NbP (space group No. 109), isostructural with NbAs; r²SCAN; Bader charge of P (on the site beside 6 Nb) -1.20 e; Bader charge of Nb (on the site beside 6 P) 1.20 e
bare monoclinic ZrO2(-111) substrate, ordered monolayer of the thiol C11H24OS (R-SH → RS* + H*, R = 11-hydroxyundecyl, H* on a surface anion), areal density 4.51 nm⁻², 2-molecule supercell; BEEF-vdW on rev-vdW-DF2 geometries (remark: this kind of calculation missed its lab check; such changes were mostly too negative; protons moved, so the layer isn't quite the equation's product); change in work function on coating (the step in the vacuum level, with no band bending) 0.13 eV
Pd2Al3 (space group No. 164), freestanding 0.52 nm thick membrane with (0001) surface orientation, made, 5 atomic layers, Al termination top and bottom, bulk-truncated d12(Al–Pd) = 1.02 Å; r²SCAN; density of states at the Fermi level 0.264 states/(eV atom)
bare Pt(111), band of the symmetric Pt-O stretch of O bonded to three Pt (one mode per cell) at the reacting site after the step MoO2Cl2 → MoOCl2* + O*, 1.1 nm² cell; GGA-PBEsol (remark: the product may have lower forms); mean length of the stretching bonds 2.033 Å
amorphous indium zinc oxide with an atomic In:Zn ratio of 1:3, Zn atom (bonded to 5 O at 2.03 to 2.12 Å), quenched sample no. 5, free of defects; r²SCAN with semicore states (remark: such values missed their lab check; a learned potential made the glass); quadrupole coupling C_Q of ⁶⁷Zn 19.6 MHz
SiMe3Cl adsorbed on bare α-Al2O3(1-102), coverage 0.82 per nm², reacted: split into SiC3H9 (on O) and Cl (on Al), 1 Si-Cl bond opened; r²SCAN+rVV10 (remark: not checked against measurements; other products may be lower); reactive adsorption energy from the gas (negative if exothermic) -1.63 eV
one Ir atom filling a single Si vacancy 4.4 Å beneath the Co/Si-terminated (100) facet of CoSi; RPBE on rescaled rev-vdW-DF2 geometries (remark: the same calculation in rev-vdW-DF2 missed its lab check on pure metals; the clean slab may be magnetic); substitution energy (Ir taken from solid Ir, Si returned to solid Si) 2.42 eV
wurtzite AlN with Si on 6.25% of the cation sites and compensating vacancies on 2.08% of the cation sites, (0001) film at 0% biaxial strain, one quasi-random Al44Si3N48 cell, lowest unconstrained path found for polarization reversal in 48 formula units; HSE06 on r²SCAN+rVV10 geometries; computed band gap (at the transition state) 4.16 eV
tetragonal-phase (P4mm) BaTiO3 (001) capacitor with a SrO-ended SrRuO3(001) lower electrode and an Au(001) upper electrode, shorted, 17 cation planes thick, ending in TiO2, cubic perovskite SrRuO3 and fcc Au strained to fit the film, abrupt single-domain model, polarized away from the top interface, at the interface that the polarization points away from; r²SCAN+rVV10 (remark: not checked against measurements); distance from the film's outermost cations to the electrode's first plane 2.52 Å; buckling of the electrode's first plane 0.00 Å; Bader charge of the nearer half of the electrode 0.68 e/nm²; mean Bader charge of the film's outermost O -1.20 e; greatest height of the film's O beyond its outermost cations 0.13 Å
a single Sb adatom at a close-packed step of Nb(110); r²SCAN+rVV10 (remark: this method missed its lab check on barriers; the slab's magnetism may be an artefact); hopping barrier along the step's foot 0.604 eV
wurtzite AlN (space group No. 186), vacancy–Si complex (V(N)–Si(Al)), net spin moment: 1 μB for charge +3, 0 μB for charge +2, metastable defect configuration for charge +3; HSE (remark: one charge is never the lowest (negative U); the pair isn't bound at some charges; such energies were too low in their lab check); vertical emission energy if radiative (electron capture at charge +3) 3.97 eV; vertical photoionization energy (hole release from charge +3) 1.63 eV
AlAs (F-43m) with O on 3.12% of the As sites (6.8×10²⁰ cm⁻³), periodic array of neutral dopants, at the undoped r2SCAN lattice, site symmetry 3m, no spin-orbit coupling; LAK on r²SCAN geometries (remark: not checked against measurements); computed band gap of the undoped host 2.167 eV
a-InGaZnO (In:Ga:Zn = 1:1:4), O atom (neighbours Zn at 1.95 Å (which has 4 O), In at 2.12 Å (4 O), In at 2.15 Å (4 O), Zn at 2.26 Å (4 O); 2.56 Å from the defect) at an O vacancy (charge 0; the missing O was bonded to 1 In, 1 Ga and 2 Zn; nearest metals Ga at 1.6 Å, Zn at 1.7 Å, In at 2.1 Å, Zn at 2.6 Å and Ga at 3.3 Å); HSE06 ΔSCF on r²SCAN geometries (remark: not checked against measurements; a learned potential made the glass); core-level O 1s binding-energy shift (relative to its element's mean in the defect-free film) 0.73 eV
Ge-doped GaP (F-43m, 3.9×10²⁰ cm⁻³, 1.56% of P sites substituted), ordered doping, neutral -43m-symmetry centers, lattice parameters constrained to those of the undoped r2SCAN crystal; r²SCAN (remark: not checked against measurements); mean nearest-neighbor distance of Ge 2.390 Å; displacement of Ge from the lattice site 0.00 Å; mean nearest-neighbor distance of the replaced atom in the undoped host 2.361 Å
hydroxylated α-cristobalite SiO2(101) (single silanols, 4.9 OH/nm²), reaction O-AlMeCl* + H → O-AlCl(CH2)* + H2 (hydrogen abstraction by a radical; following O-H* + AlMe2Cl → O-AlMeCl* + CH4; the grafted Al is bonded to one O and one OH of the surface), in-plane supercell area of 1.63 nm²; r²SCAN+rVV10; highest occupied level of the slab (after the step, with any gaseous product gone, relative to vacuum) -6.10 eV; lowest unoccupied level of the slab (after the step, with any gaseous product gone, relative to vacuum) -2.95 eV; change in the cell's outward dipole (after the step, with any gaseous product gone, from the surface before the step) 0.00 e Å
reaction MoH2Cp2* → MoH2(cyclo[CCHCHCHCH])(Cp)* + H* on Mo(110) precovered with 1.7 (Cp) per nm², in-plane cell area 1.75 nm²; RPBE//rev-vdW-DF2 (remark: an adsorbate's ring lies on the surface, and has nearly left its metal); activation barrier from the adsorbed reactant 0.99 eV
Ge-I, Pd on a lattice site, at the measured lattice, charge -2, atom: Ge with 1 Pd at 2.37 Å and 3 Ge at 2.42 to 2.49 Å, 2.4 Å from the defect; r²SCAN ΔSCF (remark: such values missed their lab check; the ground state's spin is unsure; one k-point can split like atoms by about 0.3 eV); core-level Ge 2p binding-energy shift (relative to the perfect crystal) -0.73 eV; initial-state part of the Ge 2p shift (relative to the perfect crystal) -0.60 eV; final-state (screening) part of the Ge 2p shift (relative to the perfect crystal) -0.13 eV
4H-SiC, Si–F complex (Si(C)–F(C)), 4H polytype, charge 0, spin 1/2, on the quasi-cubic site of C and the quasi-cubic site of C, about C1 symmetry, nucleus: Si with 2 C at 1.88 to 1.91 Å and 2 Si at 2.21 to 2.45 Å, 3.21 Å from the atom with the most spin; DD-PBE0 on HSE06 geometries (remark: the isotropic part lacks core polarization); isotropic ²⁹Si hyperfine coupling a -65.3 MHz; axial ²⁹Si hyperfine coupling b (A∥ = a + 2b) -3.59 MHz
structurally rearranged model of a-Si3N4 with F and NH species, one impact of a neutral 25 eV Ne atom, normal incidence, aim point 0.1 Å from the highest-lying Si, line–atom distances 0.69 Å (F, 0.6 Å above top) and 0.10 Å (Si, 0.8 Å below top), 0 K slab, at the peak of the force on the projectile; r²SCAN molecular dynamics (remark: one trajectory, not a mean; a learned potential made the glass); force on the projectile 41.4 eV/Å; distance from the projectile to the nearest F atom 1.34 Å; depth of the projectile (below the host's highest atom, negative above it) -1.57 Å; kinetic energy of the projectile 11.60 eV
A-La2O3, Sr–Al complex (Sr(La)–Al(La)), charge 0, spin 1/2, about C1 symmetry, nucleus: O with 4 La at 2.38 to 2.47 Å, 2.91 Å from the atom with the most spin; HSE (remark: a lower, rearranged state exists); net p spin on the atom (in its PAW sphere) 0.028 electrons
pristine In0.5Ga0.5As (110) facet, O atom (bonded to C, and to Ga of the surface) of intact adsorbed HCOOH, adsorbed at an areal density of 0.69/nm²; r²SCAN+rVV10 (remark: the alloy is an ordered stand-in); bond length O-C 1.23 Å; bond length O-Ga (to the surface) 2.07 Å; height above the adsorbate-free surface's top heavy atom 0.8 Å
(111) face of bare iridium, ordered monolayer of the phosphonic acid C7H9O3P (R-PO(OH)2 → RPO3H* + ½ H2, R = benzyl), areal density 4.49 nm⁻², 2-molecule supercell; optB88-vdW on rev-vdW-DF2 geometries (remark: not checked against measurements; noisy by about 0.05 eV); work function of the uncoated surface 5.77 eV
gas-phase abstraction pathway from RhF6 + GeH3 to RhF5 + GeH3F; ωB97X-D3(BJ); Rh-F distance (reacting bond in the first reactant) 1.81 Å; Rh-F Mayer bond order (reacting bond in the first reactant) 0.90; Hirshfeld charge on the Rh in the first reactant 1.05 e
first intermediate in the aqueous cleavage of the Si-O bond of Si(CF3)(OH)2-OSiH3 (a cluster model of a low-k film or a silane's monolayer) by water (helped by H3PO4), 3 further explicit waters, etchant at 1 mol/L, associative path; at this point: adduct; B3LYP-D4/C-PCM; Si-O distance (bond to the leaving group) 1.629 Å
atomic Co adsorbed on Al/Co-terminated CoAl(110) precovered with 6.6 Cl per nm², 0.91 nm² cell; rev-vdW-DF2 (remark: this method missed its lab check on clean surfaces); formation energy (against Co(s)) 0.88 eV
non-crystalline WO3, reaction W-O + H2O → W-OH + H-O of one molecule with one W-O bond, typical W–O site, d = 1.69 Å, attacked W coordinated by 5 O, leaving O coordinated by 1 W; r²SCAN+rVV10 (remark: this method missed its lab check on reaction energies; a learned potential made the glass; its cells are open ones, with large voids; the search is unsure in glasses with a metal; the attacked bond doesn't fully break); free energy of reaction (each gas at 1 bar, 25 °C) 0.23 eV; free energy of reaction (each gas at 1 bar, 400 °C) 0.83 eV; free energy of reaction (each gas at 1 bar, 900 °C) 1.57 eV
the reaction CH2CCHCCH* → CH2CCHC* + CH* on Sc/Si-terminated ScSi(010) (axes c < a < b); harmonic transition-state theory on r²SCAN+rVV10//rev-vdW-DF2 (remark: the same calculation in rev-vdW-DF2 missed its lab check on barriers); log10 of the forward rate constant in s⁻¹ (200 °C) 1.6; log10 of the forward rate constant in s⁻¹ (300 °C) 3.7; log10 of the forward rate constant in s⁻¹ (400 °C) 5.1; log10 of the backward rate constant in s⁻¹ (300 °C, per site at unit coverages) 5.7; log10 of the reaction probability per collision from the gas (300 °C) 0.0
W(001)/orthorhombic Hf0.5Zr0.5O2/W(001) stack with 6.0 extra O atoms per nm², interstitial H (3.1 Å into the electrode from the electrode's outer plane that the polarization points away from; nearest its centre are H at 0.0 Å, W at 1.8 Å and W at 1.8 Å) in a stack; PBEsol on r²SCAN geometries (remark: atoms' shifts narrowly missed their lab check; one small model of the interface; the stack has a lower, rebuilt form); initial-state W 4f binding-energy shift caused by the defect (mean over 2 atoms 3.5 Å from the defect's centre) 0.02 eV; initial-state W 4f binding-energy shift caused by the defect (mean over 2 atoms 3.6 Å from the defect's centre) 0.01 eV; initial-state W 4f binding-energy shift caused by the defect (one atom 3.7 Å from the defect's centre) 0.00 eV; initial-state W 4f binding-energy shift caused by the defect (mean over 3 atoms 3.8 Å from the defect's centre) 0.01 eV
SiH2I(ads) → SiH2(ads) + I(ads) on Si-terminated Mo5Si3(110); harmonic transition-state theory on optB88-vdW//rev-vdW-DF2 (remark: the same calculation in rev-vdW-DF2 missed its lab check on barriers); log10 of the forward rate constant in s⁻¹ (200 °C) 7.9; log10 of the forward rate constant in s⁻¹ (300 °C) 8.7; log10 of the forward rate constant in s⁻¹ (400 °C) 9.2; log10 of the backward rate constant in s⁻¹ (300 °C, per site at unit coverages) 4.1
neutral Ge–O bond hydrolysis in Ge(OH)3–OGe(OH)3 (GeO2 cluster model) in water, +6 explicit H2O, pure H2O, associative; ωB97M-V/SMD//B3LYP-D4 (remark: this method missed its lab check); electronic energy of the third intermediate relative to the separated reactants (adduct) -53.3 kJ/mol; electronic energy of the fourth transition state relative to the separated reactants (Ge-O breaks) -53.3 kJ/mol; electronic energy of the product complex relative to the separated reactants -64.9 kJ/mol
fluorite CaF2, vacancy–Na complex (V(F)–Na(Ca)), ground-state structure at each charge state q; r²SCAN (remark: one charge would lose its carrier to a band; not checked against measurements); transition level above valence band (+1/0) -0.22 eV; pressure coefficient of the transition level's height above the valence band (+1/0) -8 meV/GPa; pressure coefficient of the transition level's depth below the conduction band (+1/0) 75 meV/GPa
wurtzite GaN (space group No. 186), Sc–Ca complex (Sc(Ga)–Ca(Ga)), charge 0, spin 1/2, about C1 symmetry, nucleus: Ga with 4 N at 1.92 to 1.99 Å, 1.99 Å from the atom with the most spin; PBEsol on HSE06 geometries; quadrupole coupling eQVzz/h of ⁶⁹Ga 17.5 MHz; net spin on the atom (in its Voronoi cell) 0.000 electrons